crystal, space group, system, functional, remark, result
rutile germanium oxide, "P4_2/mnm, tetragonal", "arsenic–vacancy defect pair (As_Ge–V_O), lowest-energy configuration for each charge state", HSE, not checked against measurements, "ΔEf (q = +1, EF = E_VBM) at a hydrostatic volume change ΔV/V0 = -1.5% 85 meV; ΔEf (q = +1, EF = E_VBM) at a hydrostatic volume change ΔV/V0 = +1.5% -104 meV; formation enthalpy change of the defect in charge state +1 with -2% equibiaxial strain in the (001) plane, Fermi energy at the valence-band edge 186 meV; formation enthalpy change of the defect in charge state +1 with +2% equibiaxial strain in the (001) plane, Fermi energy at the valence-band edge -277 meV; formation energy change ΔE_form at the VBM for defect charge +1 (uniaxial stress ∥ [100], -1% strain) 23 meV; formation energy change ΔE_form at the VBM for defect charge +1 (uniaxial stress ∥ [100], +1% strain) -42 meV"
fluorinated wurtzite ZnO (10-10) surface with an F coverage of 11.9 nm⁻², -, "ligand transfer F* + Ga(CH3)3 → CH3* + GaF(CH3)2, which hands CH3 to a top Zn atom (originally bonded to 4 F and 1 O), 1.34 nm^2 surface supercell", transition-state theory on HSE06-D3(BJ)//r2SCAN+rVV10, "r2SCAN+rVV10 missed its lab check on barriers; a higher saddle may lie on the way; a lower path may exist; the barrier may be largely the molecule's release from another site; the products lie above the transition state; the surface is metastable, as it has a lower form", "common logarithm of the elementary-step rate constant in s⁻¹ at 150 °C, referenced to the adsorbed state 9.1; common logarithm of the elementary-step rate constant in s⁻¹ at 250 °C, referenced to the adsorbed state 9.7; common logarithm of the elementary-step rate constant in s⁻¹ at 350 °C, referenced to the adsorbed state 10.1"
magnesium monoxide (MgO), -, "phosphorus dopant on an oxygen site, q = -1, without phonon-carrier scattering", HSE06 (partly with r2SCAN force constants) + T-matrix and Boltzmann transport, the same calculation in r2SCAN missed its lab check on dopants that give free carriers; the defect's scattering is probably a little low, "lattice contribution to the thermal conductivity at 300 K with 1 × 10¹⁷ defects per cm³ 54.8 W/(m K); lattice component of the thermal conductivity at 300 K with 1 × 10¹⁸ defects per cm³ 54.5 W/(m K); κ_lat(300 K) at a defect concentration of 1×10¹⁹ cm⁻³ 51.9 W/(m K); kph (300 K, defect conc. 1e20 cm⁻³) 39.1 W/(m K); κL at 300 K with 1 × 10²¹ defects/cm³ 20.5 W/(m K)"
amorphous In-Ga-Zn oxide (In:Ga:Zn = 1:2:1), -, "In atom (with a share of the trapped electrons; neighbours O at 2.16, 2.16 and 2.17 Å; nearest metal Ga at 2.75 Å; 1.55 Å from the defect) at an O vacancy (charge 0; the missing O was bonded to 1 In and 2 Ga; nearest metals In at 1.6 Å, Ga at 1.7 Å, Ga at 2.1 Å, Ga at 3.5 Å and Ga at 3.7 Å)", HSE06 ΔSCF on r2SCAN geometries, not checked against measurements; a learned potential made the glass, In 3d core-level binding energy shift relative to the In average in the defect-free film -0.82 eV
alpha-aluminium oxide, "R-3c, rhombohedral", "oxygen interstitial, lowest-energy configuration for each charge state", r²SCAN, not checked against measurements, "(0/+) CTL above the VBM 0.55 eV; rate of change with pressure of ET − EV for the (+1/0) level -15 meV/GPa; pressure coefficient of the (+1/0) transition level relative to the conduction band, as depth below the CBM 64 meV/GPa"
2×1-reconstructed (100) face of silicon with each row consisting of identically oriented OH–Si–Si–H dimers, -, "band of the rock of CH2 bonded to C and N (mixed with the rock of CH3 bonded to C; rock of CH3 bonded to N; the higher in wavenumber of 2 such; one mode per cell) at the reacting site after the step O-H* + Hf(NEtMe)4 → O-Hf(NEtMe)3* + HNEtMe, supercell cross-section 1.2 nm²", GGA-PBEsol, the product may have lower forms, vibrational frequency in the harmonic approximation 1110 cm⁻¹
H3PO4-mediated Si–O bond scission in the SiO2 model cluster Si(OH)F2-OSiH3 in water, -, "microsolvated by 3 extra waters, 1 mol/L etchant, associative route", LC-ωPBE-D3(BJ)/SMD//B3LYP-D4, this method missed its lab check, largest free energy barrier at 25 °C measured from the reactants or any preceding minimum 50.7 kJ mol⁻¹; per-bond log10 TST rate (rate in s⁻¹) for 1 M etchant at T = 25 °C 3.9
the reaction HCOOH* + F* → HCOO* + HF* on Mo(110) precovered with 7.1 F per nm², -, 1.12 nm² cell, harmonic transition-state theory on rev-vdW-DF2, "this method missed its lab check on clean surfaces' barriers; the layer rearranges into a higher form than its reference, and a lower one may exist; an adsorbed state may be short-lived", base-10 logarithm of the per-site reverse rate constant in s⁻¹ at 300 °C and unit coverages 12.4
"aq. H2O2 oxidation of Ga(OH)2(H2O)-AsH2 (Ga-As bond, GaAs cluster model)", -, "3 additional explicit water molecules, 1 M etchant, stepwise oxidation", ωB97M-V/SMD//B3LYP-D4, "this method missed its lab check; the change with temperature is unreliable; B3LYP-D4 and ωB97M-V disagree, so the saddle may be misplaced; probably too high, as this functional overestimates saddles with a long O-O bond; the metal has fewer neighbors than in many solids, so may react far more easily than its film; the metal may hold too few waters; ωB97M-V's barriers on metals are below measured ones", largest free energy barrier at 80 °C measured from the reactants or any preceding minimum 126.6 kJ mol⁻¹; per-bond log10 TST rate (rate in s⁻¹) for 1 M etchant at T = 80 °C -5.9
polar orthorhombic (Pca21) HfO2 with La on 6.25% of the cation sites and Ta on 6.25% of the cation sites, -, "(001) film at -2% biaxial strain, one quasi-random Hf28La2Ta2O64 cell", HSE06 on r2SCAN+rVV10 geometries, not checked against measurements, calculated energy band gap (counting any defect levels) 5.31 eV
seventh transition state in the aqueous cleavage of the Si-N bond of SiH(NH2)2-NHSiH3 (a cluster model of hydrogen-rich nitride or polysilazane) by water (helped by H3PO4), -, "3 further explicit waters, etchant at 1 mol/L, associative path; at this point: H transfer", ωB97M-V/SMD//B3LYP-D4, -, Si(central)–N(leaving) Wiberg index 0.44; net atomic charge of the silicon centre from intrinsic atomic orbitals 1.52 e; IAO atomic charge on the departing N atom -0.94 e
amorphous InGaZnO4 (cooled at 3 K/ps), -, metal with a share of the trapped electrons at an O vacancy holding one H (charge -1; with two electrons trapped on metals), r2SCAN ΔSCF, "not checked against measurements; a learned potential made the glass; without the cell's charged background, about 0.2 eV higher per unit of positive charge; some sites may ionize in a larger cell; some sites include a lasting rearrangement of the glass; most sites are probably less stable than at charge +1", "In 3d BE shift vs. the defect-free film's In mean (average of 16 In sites) -0.34 eV; lowest shift in In 3d core-electron binding energy (ΔCEBE) among 16 indium sites, measured from the indium mean in the defect-free film -0.59 eV; In 3d core-level binding energy shift relative to the In average in the defect-free film (maximum over 16 sites where the atom is In) 0.03 eV; mean shift in In 3d core-electron binding energy (ΔCEBE) across the 4 sites whose first coordination shell is 3 O, measured from the In average in the defect-free film -0.24 eV; mean shift in In 3d core-electron binding energy (ΔCEBE) across the 4 sites whose first coordination shell is 4 O, measured from the In average in the defect-free film -0.43 eV; mean shift in In 3d core-electron binding energy (ΔCEBE) across the 4 sites whose first coordination shell is 5 O, measured from the In average in the defect-free film -0.49 eV"
single K atom on freestanding pristine monolayer 1H-NbS2, -, -, RPBE on rev-vdW-DF2 geometries, the same calculation in r2SCAN+rVV10 missed its lab check, "binding energy at the global-minimum site with respect to the free atom, positive if bound 3.16 eV; relative energy of the permeation transition state (reference: isolated atom) 4.44 eV"
platinum (Pt), "Fm-3m, cubic", "silver as a solute on the (111) face, Ag adatom attached to the close-packed B-type step (triangular microfacet) of unreconstructed vicinal (332), terrace width 12.8 Å, one Ag per 8.3 Å of step", GGA-PBEsol, -, height relative to the unrelaxed step edge 0.02 Å; lateral offset from the unrelaxed step edge toward the lower terrace 2.26 Å; shortest Ag-Pt interatomic distance 2.67 Å
reactant complex (RC) of the oxidative addition MoI4(g) + NH3(g) → MoH(NH2)I4(g), -, multiplicity = 3, r2SCAN-D4//ωB97X-D3(BJ), not checked against measurements, enthalpy at 298 K with respect to the infinitely separated reactants -83.8 kJ mol⁻¹
"a stack of α-In2Se3-type In2S3 (fourfold side down), α-In2Se3-type In2S3 (fourfold side up) and α-In2Se3-type In2S3 (fourfold side down) (bottom to top) in AbBcA BcAaB AbBcA stacking", -, "sites lettered from the bottom, anions in capitals", optB86b-vdW, not checked against measurements, valence-band maximum (VBM) vs. vacuum above the slab -7.028 eV; vacuum-aligned CBM (top-side vacuum reference) -6.241 eV